{"formula": "matlockite-type BiOCl", "case": "nanosheet, 1 layer", "xc": "PBE0@PBE", "conduction band minimum below the vacuum level [eV]": 4.04}
{"formula": "BeHgZn2S4 (11-20) surface", "sg": "R3m", "case": "5.6 Å film", "xc": "HSE06", "computed electronic band gap [eV]": 3.10}
{"formula": "Hf6CN2", "sg": "P-31m", "case": "neutral C_i, 27-atom cell", "xc": "r2SCAN", "DOS within ~0.4 eV of EF [states/eV per atom]": 0.497}
{"formula": "W2TiMoSe8", "sg": "Pmm2", "case": "neutral Se_i, 24-atom cell", "xc": "r2SCAN", "remark": "doubtful: the cells may differ in a second way, such as a distortion that only some of them made, so their differences needn't come from the stated change", "DOS within ~0.4 eV of EF [states/eV per atom]": 0.332}
{"formula": "NiSnBi", "sg": "R-3m", "xc": "PBEsol", "bulk modulus [GPa]": 62}
{"formula": "Pd5Au2Cu", "sg": "Pbam", "case": "neutral Pd-on-Cu antisite, 32-atom cell", "xc": "optB88-vdW", "DOS within ~0.4 eV of EF [states/eV per atom]": 1.115}
{"formula": "Ti4Mo (010) surface", "sg": "P21/m", "case": "8.7 Å film", "xc": "r2SCAN", "surface energy γ [J m⁻²]": 2.03}
{"formula": "BaSi2", "sg": "P4332", "case": "neutral Ag_i, 48-atom cell, Ba-rich", "xc": "PBEsol", "formation energy [eV]": 2.19}
{"formula": "WMoC2", "sg": "Imm2", "case": "S_C (next to 4 Mo and 2 W), 1 in 16", "xc": "HSE06", "DOS within ~0.4 eV of EF [states/eV per atom]": 0.117}
{"formula": "VP2O7", "sg": "P1", "case": "neutral Vac_O (site 1 of 4), 40-atom cell", "xc": "RS-DDH", "computed widest gap in the density of states around EF [eV]": 5.136, "computed E_LUMO − E_HOMO [eV]": 5.136, "net μ_spin per cell [Bohr magnetons]": 6, "highest spin magnetic moment among all atomic sites [Bohr magnetons]": 1.551}
{"formula": "Mg3HfZr12", "sg": "P4/mmm", "case": "Ca substituting for Mg (site 1 of 2), 1 in 6", "xc": "r2SCAN", "DOS within ~0.4 eV of EF [states/eV per atom]": 1.115}
{"formula": "PtNiGe2 (010) surface", "sg": "P21/m", "case": "3.6 Å film", "xc": "HSE06", "WF [eV]": 5.11}
{"formula": "Nb3B4", "sg": "Immm", "xc": "PET-OMAD-S (machine-learned potential)", "formation energy per atom [eV/atom]": -0.84}
{"formula": "NbTe2", "sg": "P63/mmc", "case": "nanosheet, 3 layers", "xc": "PBEsol+DMFT", "maximum long-time d-shell magnetic moment in the paramagnetic phase [Bohr magnetons]": 0.264, "maximum equal-time d-shell moment [Bohr magnetons]": 1.776, "QP mass enhancement": 1.157}
{"formula": "Mg5Pd2Cu", "sg": "Pbam", "case": "Ca_Mg (13-fold site), 1 in 20", "xc": "SG4", "remark": "doubtful: it includes the strain energy of another functional's geometry", "substitution energy [eV]": 0.53}
{"formula": "CoSb2O3Br2", "sg": "P-1", "case": "nanosheet, 2 layers", "xc": "vdW-DF2", "remark": "not the ground state", "highest spin magnetic moment among all atomic sites [Bohr magnetons]": 2.497}